Simulation summary

SG4 predicts that Pt3SeTe5(10-10) surface [P31m, no. 157] (12.1 Å thick) has a near-Fermi-level density of states (DOS, window half-width ≈ 0.2 eV) of 0.405 states/eV per atom.
PET-OMAD-S (machine-learned potential) predicts that MgLaAgSi2 [I-4m2] has a Voigt–Reuss–Hill shear modulus of 42.58 GPa, a Young's modulus E in the Hill approximation of 108.4 GPa, an elastic stiffness constant C11 of 133.0 GPa, an elastic stiffness constant C12 of 48.04 GPa, an elastic stiffness constant C13 of 56.57 GPa and an elastic stiffness constant C33 of 127.2 GPa.
r2SCAN predicts that In substituting for Ge in Ge3P4 [P-43m] (1 in 24) has a substitution energy of 0.32 eV.
PBEsol gives Ti2FeCoSb2 [R3m, no. 160] an E_form of -0.56 eV per atom.
HISS+SOC gives ordered Hg0.5Zn0.5Te(100) surface [Pmn2_1, no. 31] (6.6 Å thick) (remark: doubtful: it includes the strain energy of another functional's geometry) a surface energy per unit area of 0.25 J m⁻².
PBEsol predicts that Zn_{Ta} in β-TaNO (on 1 of 8 sublattice sites) has a calculated HOMO-LUMO gap of 0.162 eV.
TM gives fluorite-type PtAl2 [Fm-3m] a near-Fermi-level density of states (DOS, window half-width ≈ 0.4 eV) of 0.392 states/eV per atom.
r2SCAN predicts that a vanadium-for-molybdenum substitution in Mo2GaC MAX phase (on 1 of 16 sublattice sites) has a near-Fermi-level density of states (DOS, window half-width ≈ 0.4 eV) of 0.562 states/eV per atom.
r2SCAN gives a neutral N vacancy (next to 4 Hf and 2 Ti) in Hf2Ti2CN3 [P4/mmm] (32-atom cell, from the pure elements) a defect formation energy of 3.99 eV.
PET-OMAD-S (machine-learned potential) gives LaY4Se5(11-20) surface [R-3m, no. 166] (4.0 Å thick) a surface energy per unit area of 0.89 J m⁻².
LDA gives ordered GeS0.5Se0.5 [Pmc2_1, no. 26] (remark: doubtful: it includes the strain energy of another functional's geometry) an E_form of -0.28 eV per atom.
r2SCAN predicts that Sn_{Al} in SrAl2Se4 [Cccm, no. 66] (on 1 of 16 sublattice sites) has a unit-cell edge length a of 6.288 Å, a unit cell dimension b of 11.03 Å, a lattice constant c of 11.07 Å, a mean dopant-site bond length (CN = 4) of 2.680 Å and a per-atom volume change ΔV/V_0 of 1.119 %.
r2SCAN gives neutral N_{i} in Sc3O [P6_322, no. 182] (supercell of 24 atoms) a max. displacement of host atoms of 0.118 Å.
HSE06 predicts that a two-dimensional (2D) nanosheet of SrGe2As2 [R-3m, no. 166] (3-layer-thick film) has an E_vac − E_CBM of 3.66 eV.
PET-MAD-S 1.6 (machine-learned potential) gives Zr substituting for Nb (4-fold site) in SrNb5O8 [P4/m] (1 in 10) a substitution energy of -0.15 eV.
HSEsol+SOC gives ordered Sr0.5Ca1.5Ge(110) surface [Pmc2_1, no. 26] (12.8 Å thick) an E_vac − E_CBM of 2.03 eV.